Compound & Space group & Case & Theory & Remark & Result \\
\hline
Sr4GeN4(11-2) & P21/c, no. 14 & - & r²SCAN & - & surface energy γ 0.77 J/m^2 \\
Ru2HfSi & Fm-3m, no. 225 & - & r²SCAN & - & theoretical band gap 0.33 eV \\
Sn16TeS31 & R3m, no. 160 & - & r2SCANh & - & formation energy from the elements -0.47 eV/atom \\
Bi3PdTa12O36 & P1 & - & r²SCAN & the magnetic order is undecided & max. atomic moment 1.50 μ_B; magnetization 0.05 T; energy gain of the FM state over the most stable alternative spin configuration 0.0 meV per magnetic atom \\
Sr5Mn5O13(100) & P4/m, no. 83 & on: cation & r2SCAN+U & with the H2O split & ΔE_ads(H2O) at a metal/metalloid cation site -1.55 eV; CO adsorption energy minus H2O adsorption energy on a metal/metalloid cation 1.18 eV \\
LaSc3Te6 & P21/m, no. 11 & - & HSE06 & - & theoretical min. direct gap 0.53 eV; theoretical band-gap energy (incl. SOC) 0.35 eV; mass density 5.73 g/cm³; formation energy ΔE_cp relative to the most competing phases 34 meV atom⁻¹ \\
stibnite-type BiSbSe3 & - & - & r2SCAN+D4 & - & theoretical band gap 1.14 eV \\
Ba2La4CuPtO10 & Cmmm, no. 65 & He_{i} center & r²SCAN & - & binding energy (BE) of one additional He atom -1.03 eV; ΔV on adding one He atom 4.2 Å^3; difference in total cell magnetic moment (with minus without one interstitial He atom) 0.00 μ_B \\